Computed values

Crystal & Symmetry & System & Method & Remark & Result \\
\hline
added nickel atom in amorphous SiOₓ at x = 1.75 & - & defect charge +1, EF at mid-gap, mean over cells (lowest-energy site in each) & r2SCAN+rVV10 on r2SCAN geometries & not checked against measurements; the glass is a bond-switching model & E_sol vs. bulk Ni 2.97 eV; formation energy with μ_Ni set to the energy of an isolated Ni atom -1.88 eV \\
bilayer of α-In2Se3-type In2S3 (fourfold side down) on α-In2Se3-type In2S3 (fourfold side up) midway between AcBbA BcCaB and AcBbA CaAbC stacking & - & compressive normal stress of 8 GPa across the layers, letters run bottom to top, capital letters denote anions & r2SCAN+rVV10 & not checked against measurements; a layer's own planes slip at some shifts, so it may keep its form only by symmetry & energy (enthalpy) relative to AcBbA BcCaB stacking 93.72 meV per unit cell; perpendicular distance between facing atomic planes of neighbouring layers 2.500 Å \\
monolayer TaOCl2 (NbOI2 type) & - & after relaxation of an initially polar structure & HSE06 on r2SCAN+rVV10 geometries & not checked against measurements; it has no polar well & calculated E_gap 1.88 eV \\
rutile germanium oxide & P42/mnm & Be diffusing interstitially, path: the lowest for long-range travel along one line, charge +2 & DFT-PBEsol & not checked against measurements & activation barrier for hopping 0.60 eV; ΔVm (> 0 if the migration barrier rises under compression) 0.5 Å³; strain derivative of the migration barrier for biaxial strain in the (001) plane (tensile positive) -48 meV/%; minimum strain derivative of the migration barrier over orientations, uniaxial stress along [100] (tensile strain positive) -31 meV/%; (∂Em/∂ε)_max over orientations, uniaxial stress along [100], tension positive 8 meV/% \\
OSG (SiCOH) with one methyl group per three Si atoms (modeled as Si30C10O55H30) & - & one NH3 molecule, diffusion bottleneck in a single cell, its center 1.11 Å from the closest atom of the guest-free glass, closest contact d(H···H) = 2.08 Å & PBE0-D3(BJ) on r2SCAN+rVV10 geometries & not checked against measurements; the glass is a bond-switching model; a lower path may be missing; the top is approximate, as no saddle converged & permeation activation energy EP (maximum along the most favorable pathway through the glass, measured from the free gas) 0.32 eV; diffusion barrier (highest point on the lowest-barrier path through the glass, relative to the lowest-energy site) 0.82 eV \\
parallel two-layer GaS with the top layer sliding from BccB to CaaC over an AbbA bottom layer & - & ε_biaxial = -4%, registry given bottom first, anions in caps & optB86b-vdW & not checked against measurements & shear DW energy (FK model) 0.674 eV/nm; energy per unit length of a tensile strain soliton (FK model) 1.135 eV/nm; domain wall (DW) width (tensile type, Frenkel-Kontorova estimate) 8.14 nm \\
alpha-Al2O3 & R-3c & Zn on Al's site next to interstitial H, charge -1, spin 1/2, about C3 symmetry, nucleus: Al with 6 O at 1.86 to 1.98 Å, 2.79 Å from the atom with the most spin, mean of 6 alike & DFT-HSE06 & this charge is never the stable one; the isotropic part lacks core polarization & ²⁷Al principal hyperfine constant Aii (smallest in magnitude) -1.73 MHz; intermediate-magnitude principal value of the ²⁷Al hyperfine tensor -3.53 MHz; ²⁷Al principal hyperfine constant Aii (largest in magnitude) -3.80 MHz \\
gallium vacancy near the interface of Si3N4 with the two polar faces of Al0.25Ga0.75N & - & d = 0.7 Å from interface 1 on the Al0.25Ga0.75N side, metal-polar Al0.25Ga0.75N (0001) contacting Si3N4, 4×N coordination & HISS & one site in one model; includes a wider rearrangement of the stack; not converged with the cell's size; the same calculation in HSE06 missed its lab check & trap energy ET − EV for the +4/+3 transition, with respect to the Al0.25Ga0.75N valence band 0.54 eV; trap energy ET − EV for the +3/+1 transition, with respect to the Al0.25Ga0.75N valence band 1.36 eV \\
Cl-decorated •Si≡Si_3 center in the near-interface region of a HfSiO4/Si(001) stack & - & interface 2 (lower Si(001) face in contact with HfSiO4), 0.6 Å into the Si & DFT-r2SCAN & one site in one model; the site was built around H, so may be tight; a lower structure may be missing; not checked against measurements & energy required to remove the Cl atom to a free neutral atom at fixed defect charge 0 3.96 eV; binding energy Eb with respect to a free Cl atom (EF at the Si VBM, Eb > 0 if bound) 3.96 eV; binding energy relative to an isolated Cl atom with the Fermi level at Si midgap (positive = bound) 3.96 eV; binding energy relative to an isolated Cl atom with the Fermi level at the Si conduction band minimum (positive = bound) 3.80 eV \\
bilayer of boron phosphide on MoSSe (S-Mo-Se from the bottom) midway between AbA Bc and AbA Ca stacking & - & site letters run upward, cations lowercase and anions uppercase, layers constrained to equal in-plane lattice constants & HSE06-D3(BJ) on r2SCAN+rVV10 geometries & not checked against measurements; sensitive to the layer spacing, which this method didn't relax & E − E(AbA Bc) 38.91 meV per unit cell \\
SiH3Cl adsorbed on Co/Si-terminated CoSi(100) precovered with 8.5 Cl per nm² & - & 1.17 nm² cell & r2SCAN+rVV10//rev-vdW-DF2 & the same calculation in rev-vdW-DF2 missed its lab check on clean surfaces; the surface itself rearranges; an adsorbed state may be short-lived; the slab's lower magnetic state isn't used & energy of adsorption (negative = exothermic) -0.28 eV \\
Cl-terminated Ge(111) (one Cl per top Ge atom) with 9.6 Cl per nm² additionally adsorbed & - & A = 1.25 nm² per surface cell & r2SCAN+rVV10 & a rebuilt layer, which a real surface needn't reach; this method missed its lab check on level shifts & energy of the highest occupied electronic state in the slab's upper half, with the vacuum level at zero -6.50 eV; conduction band edge of the slab's upper half on the absolute (vacuum) scale -5.61 eV \\
amorphous 4:1:1 indium-gallium-zinc oxide & - & O atom (bonded to 2 In and 2 Ga; 2.45 Å from the defect) at an O vacancy with one H 4.1 Å away (charge -1; as H on metal; the missing O was bonded to 3 In and 1 Ga; the metals nearest to the vacant site are In at 1.6 Å, In at 1.7 Å, In at 2.5 Å, In at 3.3 Å and In at 3.4 Å) & HSE06 on r2SCAN geometries & such values missed their lab check; a learned potential made the glass; it may ionize in a larger cell; metals trap two of the electrons, and in HSE06 such forms are almost never as stable as charge +1 & ¹⁷O quadrupole coupling constant (C_Q) -2.30 MHz \\
the gas-phase ligand exchange Si(CH3)(OCH3)3 + Al(CH3)3 → Si(CH3)2(OCH3)2 + Al(CH3O)(CH3)2 & - & - & PBE0-D3(BJ)//ωB97X-D3(BJ) & not checked against measurements & H(products) − H(reactants) at 298 K -30.9 kJ/mol \\
calcium-doped wurtzite ZnO (25% of cation sites) & - & (0001) epitaxial film, +3% biaxial strain, alloy modeled by one Zn36Ca12O48 SQS & DFT (LDA) & not checked against measurements & stiffened longitudinal acoustic velocity along c 5.78 km/s \\
alpha-quartz silicon(IV) oxide & P3221 & F interstitial, M_tot = 0 μ_B at q = +1, M_tot = 1 μ_B at q = 0, metastable state at q = +1 & DFT-r2SCAN & the same atoms are lower as another defect; one charge would lose its carrier to a band & mass-weighted lattice relaxation ΔQ between the +1 and 0 charge states 6.76 amu^½ Å; largest shift in atomic position between the relaxed +1 and 0 charge states 0.80 Å \\
reaction of H3O⁺(aq) with the SiO2 model cluster Si(OH)2F-OSi(OH)3 that hydrolyzes the Si–O bond & - & 1 extra explicit H2O, 1 M etchant, associative mechanism & DLPNO-CCSD(T)/CBS//B3LYP-D4 plus ωB97M-V/SMD solvation & this method missed its lab check; no saddle was found, so a constrained structure stands in for it; in ωB97M-V/SMD it lies below a neighboring minimum, so is no barrier from that side; with so few waters the separated reactants lie too high, so the etchant seems too reactive & Gibbs free energy change at 25 °C on going from the separated reactants to transition state 4 (breaking of the Si-O bond) 91.5 kJ/mol \\
HfS2 (P-3m1) with 2.08% Cl substitution for S (6.2×10²⁰ cm⁻³) & - & bulk layered compound, periodic impurities in the neutral charge state, lattice vectors from r2SCAN+rVV10 before doping, SOC off & HSE06 on r2SCAN+rVV10 geometries & this method missed its lab check & calculated doped-minus-undoped band gap difference using the host-like band edges 0.017 eV \\
C-type yttrium(III) oxide & - & Sb atom occupying an Y lattice site, at the Y site with 6 O neighbors (average distance 2.28 Å), spin moment 1 μB in the +1 charge state and 0 μB in the 0 charge state & r2SCAN + one-dimensional multiphonon theory with HSE06 coupling & one charge is never the lowest (negative U); other routes probably dominate; such values missed their lab check badly, and real capture can be far faster & electron-capture cross section of the +1 charge state at 300 K, direct multiphonon process 3.7e-17 cm² \\
zircon-type ZrSiO4 & - & Al atom occupying a Si lattice site, charge 0, spin 1/2, about Cs symmetry, nucleus: Zr with 8 O at 2.07 to 2.30 Å, 2.22 Å from the atom with the most spin & DFT-HSE06 & a lower, rearranged state exists; the isotropic part is numerically unsure by about 3 MHz; the isotropic part lacks core polarization & a_iso(⁹¹Zr) 8.78 MHz \\
reaction Ru(tmm)(CO)3* → Ru(CH2C(CH)CH2)(CO)3* + H* on Al-terminated RuAl(100) precovered with 14.9 Al per nm² & - & 1.61 nm² cell, tmm: trimethylenemethane & rev-vdW-DF2 & the surface itself rearranges; the layer is metastable; a lower path, on which other bonds change too, may exist & dTS(C-H), breaking bond 1.58 Å; imaginary frequency of the transition state (magnitude, rigid slab) 954 cm⁻¹; Q_ads^TS (Bader, net) -2.14 e; zero-point vibrational energy correction to the forward reaction barrier -0.15 eV \\
bond cleavage in CH3CH2OH* to yield CH2CH2OH* and H* on Ru(0001) with an acetylacetonate adlayer of 2.5 ligands nm⁻² & - & 1.59 nm² cell, acac: acetylacetonate & r2SCAN+rVV10//rev-vdW-DF2 & the same calculation in rev-vdW-DF2 missed its lab check on clean surfaces' barriers & activation energy from the adsorbed reactant 0.72 eV; reverse activation energy relative to the separately adsorbed products 0.34 eV \\
amorphous In-Ga-Zn oxide (In:Ga:Zn = 1:4:1) & - & O atom (bonded to 1 In and 2 Ga; 3.73 Å from the defect) at interstitial H (charge -1; as a hydroxyl; nearest metals Ga at 2.4 Å, Zn at 2.5 Å, Ga at 2.8 Å, In at 2.8 Å and Zn at 3.0 Å) & LAK on r2SCAN geometries & such values missed their lab check; a learned potential made the glass; metals trap two of the electrons, and in HSE06 such forms are almost never as stable as charge +1 & ¹⁷O quadrupole coupling constant (C_Q) 4.82 MHz \\
dissociative (e,2e) reaction of gas-phase SbH2(NiPr2) leading to neutral SbH(NiPr2) and the H⁺ ion & - & - & ωB97M-V//ωB97X-D3(BJ) & not checked against measurements & thermochemical threshold Eth(0 K) 16.05 eV \\
AlTiN2 & I41/amd & one He atom captured by the Al monovacancy & PBEsol on rescaled r2SCAN geometries & not checked against measurements; the lone vacancy reconstructs, with one Ti atom moved from its own site to a site of Al & common logarithm of the vacancy content per matrix atom that puts half of the He in He–vacancy complexes at 100 °C -53.5; common logarithm of the vacancy content per matrix atom that puts half of the He in He–vacancy complexes at 400 °C -29.8; common logarithm of the vacancy content per matrix atom that puts half of the He in He–vacancy complexes at 800 °C -18.8 \\
diffusion of the pair of substitutional P and a vacancy on Si sites in bulk C54 TiSi2 & - & - & DFT-r2SCAN & this method missed its lab check & barrier to migration 0.61 eV \\
Cl/GaAs(110) with 17.7 Cl atoms nm⁻² adsorbed on the originally clean surface & - & reaction 1/2 Cl2(g) → Cl(surface), A = 1.35 nm² per surface cell & RPBE//r2SCAN+rVV10 & r2SCAN+rVV10 missed its lab check on metals; a rebuilt layer, which a real surface needn't reach & coverage-averaged reaction energy, 13.3 nm⁻² → this coverage -0.64 eV \\
ordered In0.25Al0.75P & P-43m & Co atom occupying an In lattice site, atomically ordered alloy & DFT-HSE06 & this method missed its lab check on levels & emission linewidth at 300 K for electron capture by the 0 charge state 0.26 eV \\
amorphous 10:1:1 indium-gallium-zinc oxide & - & O atom (bonded to 3 In and 1 Ga; 3.28 Å from the defect) at an O vacancy (charge +2; the missing O was bonded to 4 In; nearest metals In at 2.3 Å, In at 2.5 Å, In at 2.5 Å, In at 3.1 Å and In at 3.6 Å) & LAK on r2SCAN geometries & such values missed their lab check; a learned potential made the glass & ¹⁷O quadrupole coupling constant (C_Q) 3.23 MHz \\
Ba-doped polar orthorhombic ZrO2 (Pca2₁) with Ba on 6.25% of cation sites and charge-compensating vacancies on 3.12% of O sites & - & Zr30Ba2O62 SQS (one configuration), (001) film strained biaxially by +2%, collective polarization reversal, anions crossing the cation planes, Pbcm-mediated & r2SCAN+rVV10 & this method missed its lab check; real films switch at far lower fields & intrinsic coercive field for forward switching, from the steepest slope of the energy path 14.4 MV/cm; homogeneous-switching coercive field from the path's steepest slope, backward 14.4 MV/cm \\
HfO2 & Pca21 & C on O's site, on the O site with 4 Hf neighbours at a mean 2.18 Å, net spin 0 μB at charge +6 and 1 μB at charge +5, in a metastable form at charge +6 & HISS + one-dimensional multiphonon theory with HSE06 coupling & it has rearranged away from the named sites; one charge is never the lowest (negative U); an unsure charge correction; a lower structure may be missing; the repulsion is overstated; such values missed their lab check badly, and real capture can be far faster & direct multiphonon hole capture cross-section at 300 K, charge state +5 2.2e-22 cm² \\
Al3Cu2 & P-3m1 & random distribution of Cu on the Al sublattice, concentration 10% on the aluminum sublattice, 6.0 per 100 sites overall & DFT-PBEsol & - & g(EF), electronic density of states per atom at the Fermi level 0.25 states/(eV atom) \\